Simulation summary

A Fe interstitial in m-ZrO₂ was studied in r²SCAN with HSE06 band edges (remark: further charges may be stable), where its unpaired electrons (charge +4) equals 4, its unpaired electrons (charge +3) equals 3, its unpaired electrons (charge 0) equals 2, its unpaired electrons (charge -1) equals 1 and its unpaired electrons (charge -2) equals 0.00.
Within r²SCAN, C15 Laves phase CeIr₂(110) (CeIr-terminated, with Ir beneath) is found to have a work function of 2.97 eV.
Within r²SCAN+rVV10 with HSE06 band edges, N on the S site in Mo1 S4 W1 (Amm2) (Wyckoff 4e, x = 0.5, y = 0.12, z = 0.83) is found to have a transition level above valence band (0/-1) of 0.10 eV and a transition level below conduction band (0/-1) of 1.43 eV.
Mg2In2Se4S (P-3m1) was studied in r²SCAN+rVV10, where its layer strain when freed equals 0.0 %, its layer spacing in the crystal equals 16.32 Å and its shortest contact between layers equals 3.91 Å.